Simulation summary

- FeNi₉Pt₂ [Cmmm]: EAM (force field) lowest zone-center optical phonon frequency (negative if imaginary) 64.38 cm-1
- BaHfO₆PbSr [F4̄3m]: SevenNet-l3i5 (machine-learned potential) lowest zone-center optical phonon frequency (negative if imaginary) -141.3 cm-1
- GaMn₂NNi [P4/mmm]: SevenNet-l3i5 (machine-learned potential) lowest zone-center optical phonon frequency (negative if imaginary) -151.8 cm-1
- Mg₃S₂Se [P6̄m2]: PBEsol lowest zone-center optical phonon frequency (negative if imaginary) 59.69 cm-1, direction-averaged optical dielectric constant 6.047, direction-averaged n(0) 2.459, refractive index difference n_e − n_o 0.086
- As₄Ga₃In [Amm2], +4.5% biaxial strain in the (001) plane: LDA lowest zone-center optical phonon frequency (negative if imaginary) 51.42 cm-1
- rock-salt BaSe [Fm-3m], +2.4% biaxial strain in the (001) plane: r2SCAN lowest zone-center optical phonon frequency (negative if imaginary) 87.29 cm-1
- SiSn [Imm2]: PET-OMAD-S (machine-learned potential) lowest zone-center optical phonon frequency (negative if imaginary) 62.13 cm-1
- NaNbCl6, sheet, +1.5% biaxial strain in its plane: PBEsol lowest zone-center optical phonon frequency (negative if imaginary) 20.04 cm-1
- In₄S₃Se₃ [R32], -2.4% biaxial strain in the (10-10) plane: PET-MAD-S 1.6 (machine-learned potential) lowest zone-center optical phonon frequency (negative if imaginary) 53.22 cm-1
- Al₃AsGa₂P₄ [R3m]: GFN1-xTB (tight binding) lowest zone-center optical phonon frequency (negative if imaginary) 49.52 cm-1
- MgO₃Zn₂ [I4̄m2], -2.4% biaxial strain in the (001) plane: rigid-ion Morse (force field) lowest zone-center optical phonon frequency (negative if imaginary) 128.6 cm-1
- Sr2SiCO6 [R32]: PET-OMat-S (machine-learned potential) lowest zone-center optical phonon frequency (negative if imaginary) 60.69 cm-1
- C, isolated sheet, -0.5% uniaxial strain in its plane, at right angles to a shortest lattice vector: PBE lowest zone-center optical phonon frequency (negative if imaginary) 874.4 cm-1
- AlB₂P₂Sb [P3m1], at 5 GPa: PBE lowest zone-center optical phonon frequency (negative if imaginary) 91.59 cm-1
- CdTe₃Zn₂ [P6₃mc]: r2SCAN lowest zone-center optical phonon frequency (negative if imaginary) 21.50 cm-1
- CLa₃Sc [Pm3̄m]: PET-MAD-S 1.6 (machine-learned potential) lowest zone-center optical phonon frequency (negative if imaginary) 65.66 cm-1
- cubic antiperovskite NNi₃Zn, on the lattice of Mn3ZnN: BLYP lowest zone-center optical phonon frequency (negative if imaginary) 92.12 cm-1
- MgO₂Zn [R3̄m], -1% biaxial strain in the (0001) plane: MACE-MPA-0 (machine-learned potential) lowest zone-center optical phonon frequency (negative if imaginary) 154.5 cm-1
- antifluorite K₂O, +1.6% uniaxial strain along [111]: PBEsol lowest zone-center optical phonon frequency (negative if imaginary) 154.9 cm-1, direction-averaged optical dielectric constant 3.206, direction-averaged n(0) 1.791, refractive index difference n_e − n_o -0.005
- O₆Pb₂ScV [P4/mmm]: PET-OMat-S (machine-learned potential) lowest zone-center optical phonon frequency (negative if imaginary) -411.5 cm-1
- AgLuSSe [I4₁md]: PET-MAD-S 1.6 (machine-learned potential) lowest zone-center optical phonon frequency (negative if imaginary) 26.04 cm-1
- InN₃Sc₂ [P3̄m1]: PBEsol lowest zone-center optical phonon frequency (negative if imaginary) 119.8 cm-1, direction-averaged optical dielectric constant 9.521, direction-averaged n(0) 3.086
- Mg₂O₅Zn₃ [Imm2]: PBEsol lowest zone-center optical phonon frequency (negative if imaginary) 87.35 cm-1
- BInN₃Sc [P3̄m1]: PET-OMat-S (machine-learned potential) lowest zone-center optical phonon frequency (negative if imaginary) -415.8 cm-1